PET-OMAD-S (machine-learned potential) gives MgZn3O4 (space group #121) (+0.75% (001) biaxial strain) an energy relative to the unstrained cell of 0.436 meV/atom and a mean in-plane stress, positive in tension of 0.767 GPa.
PW91 predicts that high-temperature clinoenstatite (MgSiO3) (space group #15) (-3% (001) biaxial strain) has an energy relative to the unstrained cell of 12.69 meV/atom and a mean in-plane stress, positive in tension of -5.524 GPa.
MACE-MPA-0 (machine-learned potential) predicts that Mo3FeN4 (space group P2/m) (+3% uniaxial strain along [010]) has an energy relative to the unstrained cell of 10.27 meV/atom and a uniaxial stress, positive in tension of 10.90 GPa.
r²SCAN gives TiPtSiGe (space group #31) (+1% axial strain in the [100] direction) an energy relative to the unstrained cell of 0.640 meV/atom and a uniaxial stress, positive in tension of 1.362 GPa.
MACE-MPA-0 (machine-learned potential) gives KPtS6I (space group #149) (+1.5% (10-10) biaxial strain) an energy relative to the unstrained cell of 1.117 meV/atom and a mean in-plane stress, positive in tension of 0.391 GPa.
Tersoff (force field) gives SiC3 (space group #44) (+3% axial strain in the [100] direction) (remark: doubtful: it relaxed to a cell whose proportions differ from the given one's by over 8%) an energy relative to the unstrained cell of 72.60 meV/atom and a uniaxial stress, positive in tension of 58.27 GPa.
PET-MAD-S 1.6 (machine-learned potential) predicts that Ti4V3MoN4 (space group #25) (+1.5% (010) biaxial strain) has an energy relative to the unstrained cell of 7.546 meV/atom and a mean in-plane stress, positive in tension of 6.545 GPa.
GGA-PBE gives Pb2GeS3 (space group P-3m1) (+2.4% biaxial strain in the (0001) plane) an energy relative to the unstrained cell of 7.386 meV/atom and a mean in-plane stress, positive in tension of 1.979 GPa.